First-principles data

Task: estimate the r²SCAN+rVV10 result for N,N'-dimethylacetamidine adsorbed on bare Cu(111) (coverage 1.14 × 10¹⁴ cm⁻², molecular state).
Answer: net atoms-in-molecules (Bader) charge on the adsorbate 0.04 e and work function change upon adsorption -1.71 eV

Task: estimate the rev-vdW-DF2 result for the surface reaction O3_ads → O2_ads + O_ads on Ru(0001) with 9.8 × 10¹⁴ cm⁻² of preadsorbed O (cell cross-section 1.02 nm^2) (remark: not checked against measurements; an adsorbed state may be short-lived; it may split as it lands).
Answer: reaction energy with each species adsorbed separately -2.14 eV

Task: estimate the DFT (r2SCAN) result for Ta (Im-3m) (relaxed [100] tensile loading at a fixed hydrostatic pressure of −2 GPa, stress and strain measured from equilibrium at that pressure).
Answer: bond length d of the most stretched Ta–Ta pair at a tensile strain of 12.5% 3.728 Å, bond length d of the most stretched Ta–Ta pair at a tensile strain of 15% 3.811 Å, bond length d of the most stretched Ta–Ta pair at a tensile strain of 16.4% 3.858 Å, bond length d of the most stretched Ta–Ta pair at a tensile strain of 17.5% 3.894 Å, bond length d of the most stretched Ta–Ta pair at a tensile strain of 18.1% 3.915 Å and bond length d of the most stretched Ta–Ta pair at a tensile strain of 18.8% 3.935 Å

Q: What does scalar-relativistic PBE0 give for a pair of neutral Cd and Ir atoms in vacuum (lowest-lying state found, central collision (b = 0), energy in the centre-of-mass frame) (remark: not checked against measurements)?
A: The minimum internuclear distance at a collision energy of 300 eV is 0.986 Å, the minimum internuclear distance at a collision energy of 1000 eV is 0.744 Å and the minimum internuclear distance at a collision energy of 3000 eV is 0.548 Å.

Task: estimate the DFT (PBEsol) result for Ir (Fm-3m) (in shear on (111) along [1-10], other stresses relaxed) (remark: past the first instability in r2SCAN).
Answer: true shear stress at a shear strain of 12.2% 21.9 GPa, true shear stress at a shear strain of 14% 23.0 GPa, true shear stress at a shear strain of 14.9% 23.1 GPa, true shear stress at a shear strain of 15.8% 23.0 GPa and true shear stress at a shear strain of 17.5% 21.9 GPa

Q: What does rev-vdW-DF2 give for the band of the bend of SiH bonded to Ge and two Si (2 modes per cell) at the reacting site before the step Cl* + H* → HCl(g) (at two bonded surface atoms (Si-Cl and Ge-H)) on Si(110) covered with hydrogen except at the reacting site (supercell cross-section 1.3 nm²)?
A: The mean harmonic wavenumber weighted by IR intensity is 605 cm-1.

Task: estimate the DFT (r2SCAN) result for a Ga atom (neighbours O at 1.84, 1.86 and 1.97 Å; nearest metal Zn at 3.02 Å; 1.81 Å from the defect) with the most spin in its sphere at an O vacancy (charge +1; the missing O was bonded to 2 Ga and 1 Zn; nearest metals Ga at 1.8 Å, Zn at 2.0 Å, Ga at 2.7 Å, Ga at 3.2 Å and Ga at 3.7 Å) in amorphous Ga-Zn-O with Ga:Zn = 5:1 (remark: a learned potential made the glass; this form is never the stable one in HSE06).
Answer: Ns↑ − Ns↓ in the atom's PAW sphere 0.133 electrons, α minus β p-electron population in the atom's PAW sphere 0.108 electrons and spin-up minus spin-down d occupation in the atom's PAW sphere 0.002 electrons

Q: What does HSE06 + Boltzmann transport with a constant mean free path give for CaRh2Si2 (I4/mmm) (r²SCAN geometry) (remark: the same calculation in r2SCAN missed its lab check; the mean Hall coefficient's sign depends on the scattering that is assumed)?
A: The single-band carrier concentration at 295 K from the absolute value of the mean RH is 12.2 ×10²² cm⁻³ and the Hall mobility per nm of mean free path at 295 K is 0.303 cm²/(V s).

Task: estimate the r²SCAN+rVV10 result for the band of the symmetric Si-C stretch of CH3 bonded to Si (one mode per cell) at the reacting site after the step Ge-H* + SiMe3(NMe2) → Ge-SiMe3* + HNMe2 on H-passivated Ge(100)-2×1 surface made up of H–Ge–Ge–H dimers (supercell cross-section 1.3 nm²) (remark: not checked against measurements; this method's intensities are noisy on Si and Ge, and weak ones by twofold or more; the product may have lower forms).
Answer: IR intensity per cell from the dynamic dipole normal to the surface 6.2 km/mol

Task: estimate the r²SCAN+rVV10 result for β-Si3N4(0001) with 6.0 NH2 and 6.0 NH per nm², after replacing 4.0 NH2 per nm² by Br (1.50 nm² cell).
Answer: pre-modification mean Bader charge of surface Si that becomes bonded to 1 added Br 3.22 e, average Bader charge on surface Si atoms with 1 added Br, after surface modification 3.13 e, mean d(Si–N) of intact back bonds, pre-modification, surface Si receiving 1 added Br 1.723 Å and post-modification average Si–N back-bond distance (unbroken bonds) at surface Si sites with 1 added Br 1.709 Å

Task: estimate the r²SCAN+rVV10 result for the reaction [C4H9O3P]H* + RuCp2 → [C4H9O3P]Ru(C5H5)* + CpH (RuCp2 = bis(cyclopentadienyl)ruthenium) at a full inhibitor layer of butylphosphonic acid (bound by BuPO3H2 + OH* → PC4H10O3* + H2O; 3.4 per nm²), less one molecule per cell, on amorphous SiO2 surface bearing 4.1 OH groups per nm² (simulation cell cross-section 1.45 nm²) (remark: not checked against measurements; one patch of a glass that a learned potential made; the slab has a lower form).
Answer: ETS relative to the separated reactants 1.26 eV, energy barrier with respect to the adsorbed state 2.17 eV, final-state energy with products adsorbed, relative to reactants at infinite separation 0.06 eV and E(separated products) − E(separated reactants) 1.72 eV

Q: What does PBEsol (partly with r²SCAN force constants) + T-matrix and Boltzmann transport give for the point defect Ga_Al in AlN (neutral defects at 1e20 cm⁻³) (remark: the same calculation in r2SCAN missed its lab check)?
A: The average phonon-defect scattering rate at 2 THz due to force-constant changes only is 0.0064 ns⁻¹, the average phonon-defect scattering rate at 3 THz due to force-constant changes only is 0.033 ns⁻¹, the average phonon-defect scattering rate at 4 THz due to force-constant changes only is 0.11 ns⁻¹, the average phonon-defect scattering rate at 6 THz due to force-constant changes only is 1.2 ns⁻¹, the average phonon-defect scattering rate at 8 THz due to force-constant changes only is 5.9 ns⁻¹ and the average phonon-defect scattering rate at 12 THz due to force-constant changes only is 4.7 ns⁻¹.